crystal & space group & case & theory & remark & result \\
\hline
ordered P2S1.5Se1.5 & Cm & biaxial ε∥ = -1.2%, (001) plane & PBE+D3(BJ) & doubtful & density of states within about 0.2 eV of the Fermi energy 0.087 states/eV per atom \\
CuNi2Co & P2/m & - & LDA & - & density of states within about 0.2 eV of the Fermi energy 1.356 states/eV per atom; average Fermi velocity 2.300 10⁵ m/s; spin polarisation near the Fermi level -69.57 %; highest spin magnetic moment among all atomic sites 1.574 μ_B \\
ordered Zr0.2Ti0.8N & Immm & - & AM05 & - & density of states within about 0.2 eV of the Fermi energy 0.390 states/eV per atom \\
InB4Sb5 & R3m & - & PBE & - & density of states within about 0.2 eV of the Fermi energy 0.256 states/eV per atom \\
Sc3TiN4 & Pm-3m & - & LDA & doubtful & density of states within about 0.2 eV of the Fermi energy 0.157 states/eV per atom \\
Ag5CuSn2 & Pmm2 & -2% biaxial strain in the (100) plane & PBEsol & doubtful & density of states within about 0.2 eV of the Fermi energy 0.244 states/eV per atom \\
RuTiSr2O6 & P4/mmm & - & optB88-vdW & - & density of states within about 0.2 eV of the Fermi energy 0.389 states/eV per atom \\
Pd3Co3Fe2 & P-4m2 & - & PBE & - & density of states within about 0.2 eV of the Fermi energy 0.772 states/eV per atom; spin polarisation near the Fermi level -62.50 %; highest spin magnetic moment among all atomic sites 3.107 μ_B \\
MnP-type PtGe & - & -3.6% biaxial strain in (001), no Poisson relaxation & LDA & - & density of states within about 0.2 eV of the Fermi energy 0.225 states/eV per atom \\
RbMoRuAs2 & I-4m2 & - & PBE & - & density of states within about 0.2 eV of the Fermi energy 0.604 states/eV per atom \\
β-Sn & I41/amd & at 2 GPa & PBE & - & density of states within about 0.2 eV of the Fermi energy 0.446 states/eV per atom; average Fermi velocity 13.25 10⁵ m/s; free-carrier plasma energy averaged over all directions 9.461 eV; ħω_p,ab 9.707 eV; c-axis Drude plasma frequency 8.948 eV; ρ0λ averaged over transport directions 8.084 10⁻¹⁶ Ω m² \\
AlGaNAs & Pmm2 & +1.5% strain applied along the [100] axis & LDA & doubtful & density of states within about 0.2 eV of the Fermi energy 0.153 states/eV per atom \\